First-principles data

Crystal, System, Theory, Remark, Result
"amorphous Si3N4 film surface with NH2 and NH site densities of 4.3 and 4.3 nm⁻², respectively", "reaction [C7H5O2]* + MoO2Cl2 → Cl* + [C7H5O2]MoO2Cl at a full inhibitor layer of benzoic acid (bound by PhCOOH + NH2* → C7H5O2* + NH3; 4.3 per nm²), less one molecule per cell,, cell footprint 1.16 nm²", r2SCAN+rVV10, an unconfirmed saddle; one patch of a glass that a learned potential made; the slab has a lower form, transition-state Bader charge of the reacting Si atom 3.11 e; transition-state Bader charge of the reacting O atom -1.24 e; transition-state Bader charge of the reacting Mo atom 2.58 e; transition-state Bader charge of the reacting Cl atom -0.75 e
bare TiN(100), "reaction SiH3(NSi2H6) → SiH2(NSi2H6)* + H* at a full inhibitor layer of aniline (bound by aniline → C6H6N* + ½ H2; 4.5 per nm²), 1.78 nm² cell", r2SCAN+rVV10, -, transition-state Bader charge of the reacting Si atom 3.06 e; transition-state Bader charge of the reacting H atom -0.44 e
amorphous SiO2 with 4.1 OH per nm², "reaction O-H* + SiH2I2 → O-SiHI2* + H2 at a full inhibitor layer of (dimethylamino)trimethylsilane (bound by SiMe3(NMe2) + H* → SiC3H9* + C2H7N; 2.8 per nm²), less one molecule per cell,, 1.45 nm² cell", r2SCAN+rVV10, an unconfirmed saddle; one patch of a glass that a learned potential made; the slab has a lower form, transition-state Bader charge of the reacting Si atom 2.60 e
bare Pt(111) surface, "reaction C6H17N2Si* → CH2* + C5H15N2Si* at a full inhibitor layer of bis(dimethylamino)dimethylsilane (bound by SiMe2(NMe2)2 → SiC6H17N2* + ½ H2; 1.2 per nm²), cell footprint 1.67 nm²", r2SCAN+rVV10, -, transition-state Bader charge of the reacting Si atom 2.81 e; transition-state Bader charge of the reacting C atom -0.70 e
a-HfO2 with an OH site density of 6.7 sites/nm², "reaction O-[C4H12NSi]* + MoO2Cl2 → O-MoOCl2(O[C4H12NSi])* at a full inhibitor layer of bis(dimethylamino)dimethylsilane (bound by SiMe2(NMe2)2 + H* → SiC4H12N* + C2H7N; 1.7 per nm²), cell footprint 1.19 nm²", r2SCAN+rVV10, an unconfirmed saddle; one patch of a glass that a learned potential made, transition-state Bader charge of the reacting Si atom 3.07 e; transition-state Bader charge of the reacting Mo atom 2.58 e
wurtzite CoO(0001) with 5.7 bridging OH per nm² (a model of cobalt's native oxide), "reaction C3H9Si* + H2O → C3H10OSi + H* at a full inhibitor layer of (dimethylamino)trimethylsilane (bound by SiMe3(NMe2) + H* → SiC3H9* + C2H7N; 2.8 per nm²), 1.40 nm² cell", r2SCAN+rVV10, the saddle covers only part of the step, transition-state Bader charge of the reacting Si atom 3.03 e; transition-state Bader charge of the reacting H atom 0.62 e
bare W(110), "reaction Si(OH)(OtBu)3 → Si(OtBu)3* + OH* (Si(OH)(OtBu)3 = tris(tert-butoxy)(hydroxy)silane) at a full inhibitor layer of (dimethylamino)trimethylsilane (bound by SiMe3(NMe2) → SiC5H14N* + ½ H2; 2.0 per nm²), less one molecule per cell,, 1.48 nm² cell", r2SCAN+rVV10, -, transition-state Bader charge of the reacting Si atom 2.41 e; transition-state Bader charge of the reacting O atom -1.28 e
"bare cubic TaN(100), distorted", "reaction C4H12NSi* → CH3* + C3H9NSi* at a full inhibitor layer of bis(dimethylamino)dimethylsilane (bound by SiMe2(NMe2)2 → SiC4H12N* + C2H6N*; 1.3 per nm²), cell footprint 1.54 nm²", r2SCAN+rVV10, a structure isn't fully relaxed; the ideal slab's distortion is peculiar to this cell, transition-state Bader charge of the reacting Si atom 2.44 e; transition-state Bader charge of the reacting C atom -0.49 e; transition-state Bader charge of the reacting N atom -1.45 e
(0001)-oriented 4H-SiC whose topmost Si atoms each carry one chemisorbed H, "reaction Si-H* + MoCl5 → Si-Cl* + MoHCl4, cell footprint 0.98 nm²", r2SCAN+rVV10, on the hexagonally stacked one of this polytype's two terraces, transition-state Bader charge of the reacting Si atom 2.70 e; transition-state Bader charge of the reacting H atom -0.46 e; transition-state Bader charge of the reacting Mo atom 2.04 e; transition-state Bader charge of the reacting Cl atom -0.54 e
bare Co(0001) surface, "reaction C6H17N2Si* → CH2* + C5H15N2Si* at a full inhibitor layer of bis(dimethylamino)dimethylsilane (bound by SiMe2(NMe2)2 → SiC6H17N2* + ½ H2; 0.7 per nm²), cell footprint 1.47 nm²", r2SCAN+rVV10, -, transition-state Bader charge of the reacting Si atom 2.50 e; transition-state Bader charge of the reacting C atom -0.77 e
amorphous Al2O3 with 7.2 OH per nm², "reaction O-[C3H9Si]* + WOCl4 → O-WCl4(O[C3H9Si])* at a full inhibitor layer of (dimethylamino)trimethylsilane (bound by SiMe3(NMe2) + H* → SiC3H9* + C2H7N; 2.7 per nm²), 1.11 nm² cell", r2SCAN+rVV10, one patch of a glass that a learned potential made; the slab has a lower form, transition-state Bader charge of the reacting Si atom 2.97 e; transition-state Bader charge of the reacting W atom 2.75 e